DFT results

Within PBEsol, USiS (100) (P4/nmm, #129) (9.3 Å film) is found to have a mean NN distance of 2.594 Å, an extent of the slab's atomic coordinates along the surface normal of 7.597 Å and a shortest nearest-neighbor distance of 2.478 Å. CaV2Ga4 (101) (I4/mmm, #139) (12.1 Å film) was studied in r2SCAN, where its mean NN distance equals 2.563 Å, its extent of the slab's atomic coordinates along the surface normal equals 10.65 Å and its shortest nearest-neighbor distance equals 2.187 Å. Within r2SCAN, KICl2 (11-20) (P63/mmc, #194) (12.5 Å film) is found to have a mean NN distance of 2.706 Å, an extent of the slab's atomic coordinates along the surface normal of 9.945 Å and a shortest nearest-neighbor distance of 2.567 Å. Within r2SCAN, the (001) surface of Pd3AgZn (C2/m) (14.1 Å film) is found to have a mean NN distance of 2.615 Å, an extent of the slab's atomic coordinates along the surface normal of 13.23 Å and a shortest nearest-neighbor distance of 2.545 Å. Within r2SCAN, LaPt3Al2 (110) (Cmcm, #63) (12.7 Å film) is found to have a mean NN distance of 2.546 Å, an extent of the slab's atomic coordinates along the surface normal of 12.37 Å and a shortest nearest-neighbor distance of 2.428 Å. Within r2SCAN, V11Fe (001) (Immm, #71) (18.6 Å film) is found to have a mean NN distance of 2.493 Å, an extent of the slab's atomic coordinates along the surface normal of 16.47 Å and a shortest nearest-neighbor distance of 2.411 Å. Co2MoSi3 (11-20) (R3m, #160) (5.7 Å film) was studied in PBEsol, where its mean NN distance equals 2.264 Å, its extent of the slab's atomic coordinates along the surface normal equals 3.922 Å and its shortest nearest-neighbor distance equals 2.232 Å. Within PBEsol, InCu3O2 (110) (Cmce, #64) (4.6 Å film) is found to have a mean NN distance of 1.902 Å, an extent of the slab's atomic coordinates along the surface normal of 2.727 Å and a shortest nearest-neighbor distance of 1.805 Å. Mg2Cd3SeTe4 (11-20) (R3m, #160) (9.0 Å film) was studied in HSE06, where its mean NN distance equals 2.705 Å, its extent of the slab's atomic coordinates along the surface normal equals 7.497 Å and its shortest nearest-neighbor distance equals 2.504 Å. BeZnS2 (010) (Pmn21, #31) (7.2 Å film) was studied in HSE06, where its mean NN distance equals 2.138 Å, its extent of the slab's atomic coordinates along the surface normal equals 5.540 Å and its shortest nearest-neighbor distance equals 2.071 Å. Within r2SCAN, the (110) surface of TiV2Ir (Ama2) (5.9 Å film) is found to have a mean NN distance of 2.460 Å, an extent of the slab's atomic coordinates along the surface normal of 4.985 Å and a shortest nearest-neighbor distance of 2.359 Å. Within HSE06, CaLa2HfO6 (010) (P21/c, #14) (9.0 Å film) is found to have a mean NN distance of 2.140 Å, an extent of the slab's atomic coordinates along the surface normal of 7.741 Å and a shortest nearest-neighbor distance of 1.933 Å. Within r2SCAN, the (110) surface of TiPt (P4/mmm) (9.8 Å film) is found to have a mean NN distance of 2.736 Å, an extent of the slab's atomic coordinates along the surface normal of 8.329 Å and a shortest nearest-neighbor distance of 2.684 Å. Within PBEsol, a (100) film of MgNi2Si2 (about 11 Å thick (on the ordered crystal's own axes), with In for the outermost Mg) is found to have a mean NN distance of 2.374 Å, a height difference Δz between the highest and lowest atoms of 10.27 Å and a dNN between a substituted site and the rest of the film of 3.149 Å. Within r2SCAN, the (11-20) surface of SrRhAs (P63/mmc) (4.2 Å film) is found to have a mean NN distance of 2.559 Å, an extent of the slab's atomic coordinates along the surface normal of 2.217 Å and a shortest nearest-neighbor distance of 2.276 Å. A 2D slab of 4Ha-TaSe2 (1 layer) was studied in r2SCAN+D3(BJ), where its mean NN distance equals 2.595 Å, its height difference Δz between the highest and lowest atoms equals 3.319 Å and its lattice parameter a equals 3.455 Å. Within HSE06, RbY2TlS4 (11-20) (P-6m2, #187) (6.0 Å film) is found to have a mean NN distance of 2.739 Å, an extent of the slab's atomic coordinates along the surface normal of 5.547 Å and a shortest nearest-neighbor distance of 2.569 Å. Within r2SCAN, Mg2NiAg (110) (Fm-3m, #225) (11.1 Å film) is found to have a mean NN distance of 2.678 Å, an extent of the slab's atomic coordinates along the surface normal of 9.151 Å and a shortest nearest-neighbor distance of 2.564 Å. The (0001) surface of VCo2Ni (R-3m) (6.0 Å film) was studied in PBEsol (remark: doubtful), where its mean NN distance equals 2.438 Å, its extent of the slab's atomic coordinates along the surface normal equals 4.021 Å and its shortest nearest-neighbor distance equals 2.428 Å. Within r2SCAN, the (001) surface of Ba2InO4 (I4/mmm) (13.2 Å film) is found to have a mean NN distance of 2.288 Å, an extent of the slab's atomic coordinates along the surface normal of 10.92 Å and a shortest nearest-neighbor distance of 2.114 Å. Within r2SCAN, Ba2TlPCl2 (11-20) (P-6m2, #187) (8.9 Å film) is found to have a mean NN distance of 3.024 Å, an extent of the slab's atomic coordinates along the surface normal of 6.636 Å and a shortest nearest-neighbor distance of 2.914 Å. Sr3PdCu (010) (P21/m, #11) (8.3 Å film) was studied in r2SCAN, where its mean NN distance equals 2.827 Å, its extent of the slab's atomic coordinates along the surface normal equals 6.591 Å and its shortest nearest-neighbor distance equals 2.531 Å. Within PBEsol, a slab model of the (110) surface of CoV (about 10 Å thick, with Ru for the outermost Co) is found to have a mean NN distance of 2.459 Å, a height difference Δz between the highest and lowest atoms of 8.412 Å and a dNN between a substituted site and the rest of the film of 2.433 Å. SrIn2SnO6 (11-20) (R-3, #148) (8.3 Å film) was studied in HSE06, where its mean NN distance equals 2.099 Å, its extent of the slab's atomic coordinates along the surface normal equals 7.271 Å and its shortest nearest-neighbor distance equals 1.965 Å. Zr6CO2 (10-10) (P-31m, #162) (9.7 Å film) was studied in r2SCAN, where its mean NN distance equals 2.222 Å, its extent of the slab's atomic coordinates along the surface normal equals 7.964 Å and its shortest nearest-neighbor distance equals 2.136 Å. The (110) surface of ScHfCu (I4mm) (4.4 Å film) was studied in r2SCAN, where its mean NN distance equals 2.566 Å, its extent of the slab's atomic coordinates along the surface normal equals 2.156 Å and its shortest nearest-neighbor distance equals 2.532 Å. The (11-20) surface of CsLaTe2 (R-3m) (9.4 Å film) was studied in HSE06, where its mean NN distance equals 3.294 Å, its extent of the slab's atomic coordinates along the surface normal equals 7.605 Å and its shortest nearest-neighbor distance equals 3.067 Å. Ti5Pt4Pd (110) (P4/mmm, #123) (3.9 Å film) was studied in r2SCAN, where its mean NN distance equals 2.655 Å, its extent of the slab's atomic coordinates along the surface normal equals 2.294 Å and its shortest nearest-neighbor distance equals 2.607 Å. Within r2SCAN, Pd4Au5 (100) (I4/mmm, #139) (12.8 Å film) is found to have a mean NN distance of 2.785 Å, an extent of the slab's atomic coordinates along the surface normal of 11.35 Å and a shortest nearest-neighbor distance of 2.753 Å. MgAg2Zn (110) (Fm-3m, #225) (9.0 Å film) was studied in r2SCAN, where its mean NN distance equals 2.748 Å, its extent of the slab's atomic coordinates along the surface normal equals 7.135 Å and its shortest nearest-neighbor distance equals 2.724 Å. Within r2SCAN, Si4CGe3 (100) (I-42m, #121) (5.2 Å film) is found to have a mean NN distance of 2.118 Å, an extent of the slab's atomic coordinates along the surface normal of 3.451 Å and a shortest nearest-neighbor distance of 1.934 Å. Within r2SCAN, YCuSb2 (100) (P4/nmm, #129) (10.6 Å film) is found to have a mean NN distance of 2.793 Å, an extent of the slab's atomic coordinates along the surface normal of 9.068 Å and a shortest nearest-neighbor distance of 2.494 Å.